Simulation summary

1. t-HfO2: revTPSS energy relative to the P21/c structure 44.58 meV/atom